Computed values

## Ta2KRb3Cs2O8 (P1, no. 1)
PBE0 results
heat of formation: -2.29 eV atom⁻¹

## K2SiS4 (P-1, no. 2)
r2SCAN results
magnetic moment: 0.00 Bohr magnetons per atom

## RbBeP (P63/mmc)
HSE06 results
calculated bandgap: 1.54 eV

## Sn2NiTl2Cs2Te9 (Fmmm, no. 69)
r²SCAN+rVV10 results
compression modulus: 22 GPa

## W3Si4O8S6 (P-62m, no. 189)
r2SCAN results
clamped-ion permittivity ε∞ computed with the r2SCAN functional: 5.71

## ordered ZnTe0.125Se0.875 (F-43m, no. 216)
HSE06 results
lattice thermal conductivity along the a axis at 300 K from the Boltzmann transport equation with HSE06: 12.72 W/m-K
b-axis lattice thermal conductivity at 300 K (HSE06, phonon BTE): 12.72 W/m-K
lattice thermal conductivity along the c axis at 300 K (BTE, HSE06): 12.72 W/m-K
cutoff MFP giving half of the total lattice thermal conductivity at 300 K by the BTE with the HSE06 hybrid functional: 128.1 nm
average isotopically pure lattice thermal conductivity at 300 K (BTE, HSE06): 13.31 W/m-K
τ_4ph⁻¹/τ_tot⁻¹ for heat-carrying phonons at T = 300 K (HSE06, Boltzmann equation): 13.9 %

## ZrSnTe3 (P21/m)
HSE06 results
V/N: 35.5 A^3/atom

## ZnBe4Te5 (I-4)
DD-r²SCANH with spin-orbit coupling results
DD-r2SCANH minimum direct gap minus fundamental gap: 0.75 eV

## Ra4Ba2Hf5TiO18 (C2/m)
r2SCAN results
heat of formation: -3.54 eV atom⁻¹

## NbTi5Te2 (P-4m2, no. 115)
r²SCAN+rVV10 results
magnetic moment: 0.00 Bohr magnetons per atom

## Ti5HfO6 (P-6, no. 174)
Meep, on r²SCAN+U results
wire-grid polarization extinction ratio (PER) at 365 nm: 23.0 dB
WGP transmittance T at λ = 365 nm: 65 %

## CsTa6S8 (P-6)
isotropic Eliashberg theory in r²SCAN results
r2SCAN superconducting transition temperature from isotropic Eliashberg theory: 0.9 K